First-principles data

FeCo(110) on Li2O(111)
functional: r²SCAN+rVV10
remark: this method failed a lab check: work of separation
work of separation W_sep: 0.652 J m-2